- orthorhombic Cs-Rb-Eu-Bi compound CsRb2EuBi4 in Cmcm: PBE+U E_form -0.3 eV/atom
- orthorhombic GeO6Si2 in C222, -1% biaxial strain in the (100) plane: GGA-PBEsol largest Ge–ligand distance in the first coordination shell 1.730 angstrom, relative change in the (100) interplanar spacing 0.989 %
- WO2 in P63/mmc: HSE06@PBE calculated band gap Eg 1.7 eV
- trigonal indium gallium antimonide InGaSb2 in P3m1, -3.6% uniaxial strain along [11-20]: MACE-MPA-0 (machine-learned potential) energy difference ΔE with respect to the unstrained lattice 7.928 meV/atom, longitudinal stress in uniaxial tension (+) or compression (−) -2.139 GPa
- MoPtS4 in P-6m2: PBE+D3(BJ) E_form -0.4 eV/atom
- rhombohedral BrIn2N in R3m, at 4 GPa: HSE06@PBE calculated band gap Eg 1.0 eV
- monoclinic Ge2HfSi2Ti3 in Pm, at 3 GPa: GGA-PBEsol mean atomic volume 15 Å^3/atom
- Zn2Sn3O8 in P63mc, -3% biaxial strain in the (0001) plane, other dimensions held: GGA-PBEsol energy difference ΔE with respect to the unstrained lattice 31.32 meV/atom, mean biaxial stress (tension positive) -14.15 GPa
- tetragonal AsCa2RbSe in I-4m2: r2SCAN+D3(BJ) mean atomic volume 40 Å^3/atom
- cubic Ag-Au-Sn compound AgAu2Sn in F-43m: r²SCAN (remark: doubtful: it includes the strain energy of another functional's geometry) E_form 0.0 eV/atom
- rhombohedral lanthanum bismuth aluminum oxide LaBiAl2O6 in R32: GGA-PBEsol unit-cell parameter a 5.356 angstrom, lattice constant c 13.00 angstrom, theoretical density 7.679 g/cm3, average nearest-neighbor distance 2.007 angstrom
- As2Br2HfTi, two-dimensional crystal, +4% biaxial strain in its plane: LDA calculated band gap Eg 1.5 eV
- InI in Fm-3m: GGA-PBEsol relative energy E_rel (reference: Cmcm structure) 45.37 meV/atom
- CsCl-type AgLi in Pm-3m: vdW-DF-C09 (remark: without LO-TO splitting) maximum zone-center phonon frequency (no LO-TO splitting) 349 cm⁻¹
- monoclinic MoS2Te6W3 in Pm: r2SCAN+D3(BJ) unit-cell parameter a 6.257 angstrom, cell parameter along the b axis 3.385 angstrom, lattice constant c 13.77 angstrom, theoretical density 8.412 g/cm3, average nearest-neighbor distance 2.588 angstrom, cell angle beta (conventional cell) 90.03 °
- δ2-molybdenum mononitride, +1.5% biaxial strain in the (0001) plane: SevenNet-0 (machine-learned potential) energy difference ΔE with respect to the unstrained lattice 7.931 meV/atom, mean biaxial stress (tension positive) 8.316 GPa
- orthorhombic cesium lithium oxide CsLiO in Cmcm: GGA-PBEsol theoretical density 3.411 g/cm3, average nearest-neighbor distance 2.140 angstrom, cell parameter along the b axis 10.79 angstrom, lattice constant c 5.300 angstrom, mean distance d_avg of the 2 nearest atoms from the Li site 1.769 angstrom
- Fe3MnPt3Ni in P2/m: revTPSS (remark: doubtful: it includes the strain energy of another functional's geometry) E_form -0.2 eV/atom
- MgGeAs2 in I-42d: MACE-MPA-0 (machine-learned potential) Hill-averaged shear modulus GH 19.97 GPa, Hill Young's modulus EH 53.56 GPa, elastic stiffness coefficient c11 80.66 GPa, elastic stiffness coefficient c12 52.85 GPa, elastic stiffness coefficient c13 47.58 GPa, elastic stiffness coefficient c33 59.55 GPa
- GaCrO3 in R3c, on the lattice of InCrO3: PBE+U magnetic moment per atom 0.6 μB/atom
- orthorhombic titanium zirconium germanide TiZrGe in Cmcm, +2.4% biaxial strain in the (001) plane: GGA-PBEsol unit-cell parameter a 3.919 angstrom, cell parameter along the b axis 10.27 angstrom, lattice constant c 5.499 angstrom, theoretical density 6.356 g/cm3, average nearest-neighbor distance 2.699 angstrom, minimum distance from Ti to its nearest neighbors 2.653 angstrom
- TaNbMn2Ru4 in R-3m: MACE-MPA-0 (machine-learned potential) Hill-averaged shear modulus GH 108.7 GPa, Hill Young's modulus EH 282.9 GPa, elastic stiffness coefficient c11 389.0 GPa, elastic stiffness coefficient c12 166.5 GPa, elastic stiffness coefficient c13 157.9 GPa, elastic stiffness coefficient c33 401.8 GPa
- Pb4SSeTe2 in Pmm2, +1.6% biaxial strain in the (001) plane: GW (G₀W₀@PBEsol) calculated band gap Eg 0.6 eV
- hexagonal magnesium zinc oxide Mg2ZnO3 in P-6m2, +0.5% biaxial strain in the (0001) plane: GGA-PBE effective mass of electrons 0.29 m_0
- monoclinic lithium gallium aluminum oxide Li2GaAlO4 in Pc: HSE06@PBE calculated band gap Eg 5.9 eV
- CaMg4Mn in P-6m2: MACE-MPA-0 (machine-learned potential) bulk elastic modulus 30 GPa
- platinum tantalum vanadium sulfide PtTaVS6, two-dimensional crystal: r²SCAN (remark: doubtful: it includes the strain energy of another functional's geometry) E_form -0.8 eV/atom
- SbNbSe4 in Cmmm: GGA-PBE N(E) within ~0.2 eV of EF 0.395 states/eV per atom
- tetragonal nickel tin antimonide Ni9Sn2Sb in I4/mmm, -3% uniaxial strain along [100]: SevenNet-l3i5 (machine-learned potential) mean atomic volume 13 Å^3/atom
- MgCd5S3Se3 in P3m1: SevenNet-0 (machine-learned potential) lowest zone-center optical phonon frequency (negative if imaginary) 23.33 cm⁻¹
- cubic scandium indium nitride ScInN2 in Fd-3m: PW91 (remark: doubtful: it includes the strain energy of another functional's geometry) energy difference ΔE with respect to the R-3m ordered configuration 3.234 meV/atom
- monoclinic Hg3Se3SnTe in Pm: r²SCAN (remark: doubtful: the gap is so narrow that the bands may be crossed or inverted) calculated band gap Eg 0.1 eV